First-principles data

| compound | symmetry | functional | bulk modulus B [GPa] |
|---|---|---|---|
| Au2 Hf1 Mg1 Si2 | P-6m2, No. 187 | PBEsol | 128 |